Simulation summary

- the reaction POF3* → PF3* + O* on Ru(0001): r²SCAN+rVV10//rev-vdW-DF2 (remark: not checked against measurements) ΔEr (each adsorbed species calculated separately) -1.25 eV